With DFT-HSE06, we obtain for LiInO2 (R-3m) an atomic volume of 13 Å^3/atom.

With vdW-DF-C09, we obtain for C12Cl8N4S2 (No. 12) (remark: doubtful: it relaxed to a cell whose proportions differ from the given one's by over 8%) an atomic volume of 16 Å^3/atom.

With DFT (LDA), we obtain for MoVSeTe3 (No. 156) (remark: doubtful: it includes the strain energy of another functional's geometry) a formation energy from the elements of -0.3 eV/atom.

Calculations on AlB2-type NbB2 (P6/mmm) (+4.5% shear strain between [11-20] and [0001]) with optPBE-vdW yield a reflectance at 589 nm of 71.51 %, a refractive index at 589 nm of 1.885, a k at 589 nm of 4.259, a refractive index at 193 nm of 2.380 and a k at 193 nm of 2.327.

With DFT (LDA), we obtain for Ba3NbFe2S9 (No. 164) a near-Fermi-level density of states (DOS, window half-width ≈ 0.4 eV) of 0.677 states/eV per atom, a spin polarization near the Fermi level of -37.02 % and a maximum spin magnetic moment on a single atom of 2.748 μB.

Calculations on cubic calcium metasilicate perovskite (under biaxial strain of -1.5% in the (001) plane) with TPSS (remark: doubtful) yield an orientationally averaged effective hole mass (harmonic average) of 0.891 m0.

Calculations on NaBaZnSb (F-43m) with DFT-r2SCAN yield an atomic volume of 32 Å^3/atom.

Calculations on LuAgCuAl (No. 216) with MS1 yield a calculated E_gap of 0.0 eV.

With PET-OMat-S (machine-learned potential), we obtain for MgCoFe2B (No. 123) (remark: doubtful: the cell is unstable against strain in DFT) a single-crystal elastic constant C44 of 56.47 GPa, a Poisson's ratio from the Hill-averaged bulk and shear moduli of 0.271, a polycrystalline P-wave velocity of 6.282 km/s, a polycrystalline transverse sound velocity of 3.522 km/s and an elastic-constant Debye temperature TD of 514.0 K.

Calculations on BaNi2Si (No. 160) with DFT-r2SCAN yield a near-Fermi-level density of states (DOS, window half-width ≈ 0.2 eV) of 0.791 states/eV per atom.

With PBEsol+SOC, we obtain for CrCo2PdN (No. 123) a calculated E_gap of 0.0 eV.

Calculations on C5H5Cl3Ti (No. 11) (at p = 1 GPa) with DFT-r2SCAN yield an orientationally averaged effective hole mass (harmonic average) of 3.327 m0.

With EAM (force field), we obtain for TiPtPb (F-43m) an atomic volume of 24 Å^3/atom.

With DFT-r2SCAN, we obtain for strontium orthostannate (Sr2SnO4) (No. 138) ((001) in-plane biaxial strain of +3.6%, no out-of-plane cell relaxation) a conduction-band effective mass of 0.40 m0.

Calculations on Bi2SbAsS6Se2 (P1) with DFT-PBEsol yield a formation energy from the elements of -0.1 eV/atom.

With PET-OMat-S (machine-learned potential), we obtain for ordered In0.2Ga0.4Al0.4P (No. 119) (under biaxial strain of -3% in the (001) plane) an atomic volume of 21 Å^3/atom.

Calculations on CsRbHgTe (P-43m) with LAK yield a relative energy E_rel (reference: F-43m ordering) of -7.998 meV per atom.

Calculations on Ni2AuAgPb4 (P2/m) (on the lattice of Ni2AuAgSn4) with BEEF-vdW yield a calculated E_gap of 0.0 eV.

Calculations on Y2C3N6 (C2/m) (+2% uniaxial strain along [010], other dimensions held) with DFT-r2SCAN yield an energy relative to the unstrained structure of 1.752 meV per atom and a uniaxial stress (tension positive) of 2.587 GPa.

With DFT (LDA), we obtain for Cr2CdC (No. 8) (spin-parallel state) (remark: doubtful) a net magnetization of 0.0 μB per atom.

Calculations on CoPtPdNi (P2/m) with MACE-MPA-0 (machine-learned potential) yield an atomic volume of 14 Å^3/atom.

With HSE03, we obtain for TaSiGe (No. 151) an atomic volume of 15 Å^3/atom.

Calculations on In3Al2B3P8 (P222) (+2% biaxial strain in the (010) plane, other dimensions held) with PET-OMAD-S+D3(BJ) (machine-learned potential) yield an energy relative to the unstrained structure of 9.792 meV per atom and a mean in-plane stress σ∥ (positive = tensile) of 4.184 GPa.

Calculations on NbW2Re4 (No. 107) with WC (remark: doubtful: it includes the strain energy of another functional's geometry) yield a formation energy from the elements of 0.1 eV/atom.